## gas-phase reaction SiF3(NHtBu) → SiF3(NH2) + Me2C=CH2
r²SCAN-D4//PBE0-D3(BJ) results
remark: not checked against measurements
single-step enthalpy barrier at 298 K: 250.4 kJ/mol

## homogeneous gas reaction MoOCl<sub>3</sub> + SiH<sub>4</sub> → Mo(SiH<sub>3</sub>)(OH)Cl<sub>3</sub> (addition route)
PBE0-D3(BJ)//ωB97X-D3(BJ) results
remark: not checked against measurements
ΔH‡(298 K) relative to separated reactants on the doublet surface: 129.6 kJ/mol

## gas-phase reaction CH3NHCN → CH2NCN + H2
r²SCAN+rVV10//PBE0-D3(BJ) results
remark: the same calculation in ωB97M-V missed its lab check on main-group barriers
single-step activation enthalpy at 298 K: 370.7 kJ/mol

## gas-phase reaction SiH3(NMe2) → SiH4 + MeN=CH2
PBE0-D3(BJ) results
remark: not checked against measurements
single-step enthalpy barrier at 298 K: 315.6 kJ/mol
Δ‡S (one step, 298 K, 1 bar): -3 J/(mol K)

## gas-phase reaction WHCl3 → WCl2 + HCl
r²SCAN-D4//PBE0-D3(BJ) results
remark: not checked against measurements; the products need a change of spin
single-step enthalpy barrier at 298 K: 310.8 kJ/mol

## gas-phase reaction ZrCl3(NHMe) → ZrHCl3 + HN=CH2
CCSD(T)//PBE0-D3(BJ) results
remark: not checked against measurements; the saddle lies below the separated products
single-step enthalpy barrier at 298 K: 181.8 kJ/mol

## the gas-phase protolysis Mo(CH2CHCH2)Cp(CO)2 + HCOOH → Mo(CH2CHCH2)(HCOO)(CO)2 + CpH
ωB97M-V//ωB97X-D3(BJ) results
remark: this method missed its lab check on activation energies; part of the path wasn't followed, so the barrier may be higher
H(TS) − H(separated reactants) at 298 K on the singlet (S = 0) surface: 150.9 kJ/mol

## gas-phase reaction Al(CH3CH(CH2)CH3)Br2 → Al(CH3)Br2 + CH3CHCH2
rev-vdW-DF2//PBE0-D3(BJ) results
remark: the same calculation in ωB97M-V missed its lab check on main-group barriers
single-step activation enthalpy at 298 K: 134.1 kJ/mol

## the gas-phase ligand exchange SiF4 + AlH3 → SiHF3 + AlH2F
PW6B95-D3(BJ)//ωB97X-D3(BJ) results
remark: not checked against measurements
H(TS) − H(separated reactants) at 298 K on the singlet (S = 0) surface: -14.6 kJ/mol

## gas-phase reaction Sc(iPr-amd)3 + H2O → Sc(OH)(iPr-amd)2 + HiPr-amd, iPr-amd: N,N'-diisopropylacetamidinato
ωB97M-V results
remark: not checked against measurements; the saddle lies below the separated products; the reactants first form a complex; the barrier from the reactants' complex may be much higher
enthalpy of activation at 298 K (one step, relative to separated reactants): -15.3 kJ/mol
ΔG‡ (298 K, 1 bar), one step, relative to separated reactants: 41 kJ/mol
ΔG‡ (500 K, 1 bar), one step, relative to separated reactants: 77 kJ/mol
ΔG‡ (700 K, 1 bar), one step, relative to separated reactants: 112 kJ/mol
activation entropy ΔS‡ at 298 K and 1 bar, elementary step, referenced to the isolated reactants: -190 J/(mol K)

## In(CH<sub>2</sub>)(CH<sub>3</sub>)<sub>2</sub> + HCl abstraction channel of the gas-phase Cl + In(CH<sub>3</sub>)<sub>3</sub> reaction
PW6B95-D3(BJ)//ωB97X-D3(BJ) results
remark: the same calculation in ωB97M-V missed its lab check on activation energies; the saddle lies below the separated products
ΔH‡(298 K) relative to separated reactants on the doublet surface: -33.2 kJ/mol

## gas-phase reaction CH3NCHC(CH2)OH → CH3NCHCCH + H2O
optB88-vdW//PBE0-D3(BJ) results
remark: the same calculation in ωB97M-V missed its lab check on main-group barriers
single-step activation enthalpy at 298 K: 328.0 kJ/mol